First-principles data

Calculations on Lu<sub>4</sub>BiTa<sub>11</sub>O<sub>36</sub> (P-1, #2) with r²SCANh yield a formation enthalpy of -3.1 eV atom⁻¹.
With r²SCAN+rVV10, we obtain for Tl<sub>2</sub>VO<sub>4</sub>(AsO<sub>4</sub>) (I-4, #82) a formation enthalpy of -1.5 eV atom⁻¹.
Calculations on PtSbI (P4<sub>2</sub>/mmc, #131) with r²SCAN+rVV10 yield a volume of 30 Å³ per atom.
With r²SCAN, we obtain for Ca<sub>2</sub>Sc<sub>8</sub>Pt<sub>9</sub> (R-3m, #166) a net magnetization of 0.0 μB/atom.
Calculations on Zr<sub>2</sub>TiSi<sub>4</sub>SbSe (Amm2, #38) with r²SCAN yield a bulk modulus B<sub>0</sub> of 112 GPa.
With r²SCAN+rVV10, we obtain for LiLu<sub>2</sub>AgO<sub>4</sub> (P-3m1, #164) a density ρ of 8.18 g/cc, an energy above the lowest-energy combination of other phases of 58 meV/atom and a cohesive energy (E<sub>coh</sub>) of 5.95 eV atom⁻¹.
Calculations on Fe<sub>3</sub>CoB<sub>4</sub> (Pmm2, #25) with r²SCAN yield a bulk modulus B<sub>0</sub> of 258 GPa.
Experiment gives NbGe2 (CrSi2 type, P6222) a density of 8.295 g/cm³ (X-ray density). Calculations on niobium digermanide (Fddd, #70) with r²SCAN yield a density ρ of 8.08 g/cc, an energy above the lowest-energy combination of other phases of 38 meV/atom, a cohesive energy (E<sub>coh</sub>) of 5.01 eV atom⁻¹ and a total DOS at the Fermi energy of 0.34 per eV per atom.
With r²SCAN, we obtain for Zr<sub>3</sub>O<sub>3</sub>N<sub>2</sub> (P-1, #2) a volume of 14 Å³ per atom.
With r²SCAN, we obtain for CuMgSbO<sub>4</sub> (Imma, #74) a formation enthalpy of -1.7 eV atom⁻¹.
Calculations on Ba<sub>2</sub>C<sub>20</sub>F<sub>3</sub> (Pmmm, #47) with r²SCAN yield a volume of 13 Å³ per atom.
Calculations on interstitial H in AgCu3TiTe4 (P-43m) with the study of a defect (r²SCAN, against HSE06's band edges) yield a formation energy of the defect with the Fermi level at mid-gap, under growth conditions that favour it of 1.81 eV and a formation energy of interstitial H⁺ with the Fermi level at the valence band maximum (H<sub>2</sub> gas reference) of 1.14 eV.
Calculations on the Ti<sub>5</sub>Ta<sub>4</sub>Sn<sub>4</sub>C<sub>6</sub>(0001) surface (P3m1, #156) with PBEsol yield a surface energy per unit area of 0.3 J/m^2.
With HSE06, we obtain for YB<sub>3</sub>C<sub>3</sub> (Pm-3n, #223) a computed direct gap E<sub>g</sub>^dir of 2.27 eV and a computed band gap in the presence of spin-orbit coupling of 1.01 eV.
With r²SCAN, we obtain for NaHf4Nb6Sn4C8 (P2/m) a modulus of elasticity in shear of 51 GPa and a Young's modulus (Y) of 130 GPa.
With r²SCAN, without spin-orbit coupling, at 300 K, we obtain for Cs3K(TeO3)2 (P321) an electron density-of-states effective mass of 2.84 m₀ and a hole density-of-states effective mass of 6.21 m₀.